Crystal & Space group & Functional & Result \\
\hline
Tl2HgSnS4 & I-42m & AFQMC on cohesion (with the RPA's size correction) & E_coh (AFQMC) 3.028 eV/atom; relative correlation contribution to the cohesive energy 52 % \\
CaB2C6 & Fmm2 & AFQMC on cohesion (with the RPA's size correction) & E_coh (AFQMC) 6.728 eV/atom \\